DFT results

[HSE06] zinc telluride (ZnTe), substitutional ruthenium on the zinc site, 1 out of 16: theoretical largest Eg near the Fermi energy = 1.389 eV, theoretical energy gap between occupied and unoccupied states = 0.000 eV, total magnetic moment per cell = 2 μB, maximum local spin moment = 1.681 μB; vs experiment: undoped ZnTe (F-43m): band gap 2.26 eV (298 K)
[PBEsol] rhombohedral Ga4P3As [R3m, rhombohedral], neutral antisite phosphorus on the arsenic sublattice (site 1 of 2), periodic cell with 48 atoms: theoretical largest Eg near the Fermi energy = 1.244 eV, theoretical energy gap between occupied and unoccupied states = 1.244 eV; vs experiment: GaP0.75As0.25 (alloy, F-43m): band gap 2.12 eV (300 K, indirect, single-crystal epitaxial film, optical measurement)